[r2SCAN] intermetallic La2Y3Pd2 [P-1, No. 2]: electronic density of states near the Fermi level (within about 0.4 eV) = 1.141 states/eV per atom
[r2SCAN+rVV10] L12 PtNi3 [Pm-3m, No. 221], manganese dopant on a nickel site (Mn_Ni), 1 of 24 replaced: electronic density of states near the Fermi level (within about 0.4 eV) = 1.072 states/eV per atom, spin polarisation near the Fermi level = -68.30 %, cell spin magnetic moment = 25.7 μB, maximum local spin moment = 3.760 μB
[r2SCAN] Co8Pt3 [C2/m]: electronic density of states near the Fermi level (within about 0.4 eV) = 0.836 states/eV per atom, spin polarisation near the Fermi level = -70.36 %, maximum local spin moment = 2.062 μB
[BEEF-vdW] Nb6WCN6 [Cm, No. 8]: electronic density of states near the Fermi level (within about 0.4 eV) = 0.164 states/eV per atom
[HSE06] WRhCo2 [Amm2], neutral W-on-Rh antisite, 32-atom cell: electronic density of states near the Fermi level (within about 0.4 eV) = 0.398 states/eV per atom, spin polarisation near the Fermi level = 5.00 %, cell spin magnetic moment = 19.32 μB, maximum local spin moment = 1.835 μB
[PBEsol] intermetallic Ba2Au [I4/mmm, No. 139], neutral vacant barium site (Va_Ba), 27-atom supercell: electronic density of states near the Fermi level (within about 0.4 eV) = 0.910 states/eV per atom
[rMS-RPBEl] Ba3Rh2O7 (barium rhodium oxide) [I4/mmm, No. 139], neutral vacant barium site (Va_Ba) (12-fold site), 24-atom supercell: electronic density of states near the Fermi level (within about 0.4 eV) = 0.482 states/eV per atom, spin polarisation near the Fermi level = -50.39 %, cell spin magnetic moment = 6.154 μB, maximum local spin moment = 0.800 μB
[r2SCAN+SOC] Nb2B3 (niobium boride) [C2/c, No. 15]: electronic density of states near the Fermi level (within about 0.4 eV) = 0.275 states/eV per atom
[vdW-DF3-opt1] intermetallic Ni3Al3Ga [R-3m, No. 166]: electronic density of states near the Fermi level (within about 0.4 eV) = 0.430 states/eV per atom
[revTPSS] intermetallic Mg3Zr4 [P6_3/m, No. 176], neutral vacant zirconium site (Va_Zr) (next to 3 Mg and 9 Zr), 28-atom supercell: electronic density of states near the Fermi level (within about 0.4 eV) = 0.953 states/eV per atom
[HSE06] Sc2Fe3Ir [R-3m]: electronic density of states near the Fermi level (within about 0.4 eV) = 0.293 states/eV per atom, spin polarisation near the Fermi level = -6.24 %, maximum local spin moment = 3.071 μB
[LDA (VWN)] GeSb3 [R-3m]: electronic density of states near the Fermi level (within about 0.4 eV) = 0.369 states/eV per atom
[LDA] TaMoS4 (tantalum molybdenum sulfide) [Pmma, No. 51]: electronic density of states near the Fermi level (within about 0.4 eV) = 0.493 states/eV per atom
[PBEsol] La2Ru3RhGe4 (lanthanum ruthenium rhodium germanide) [P-4m2, No. 115], neutral vacant lanthanum site (Va_La), 30-atom supercell: electronic density of states near the Fermi level (within about 0.4 eV) = 0.513 states/eV per atom
[HSE12s] intermetallic NbIr2Rh [P4/mmm, No. 123]: electronic density of states near the Fermi level (within about 0.4 eV) = 0.292 states/eV per atom
[r2SCAN] intermetallic La2AgAu3Sn4 [P-4m2, No. 115], neutral silver-on-tin antisite (Ag_Sn) (site 2 of 3), 30-atom supercell: electronic density of states near the Fermi level (within about 0.4 eV) = 0.357 states/eV per atom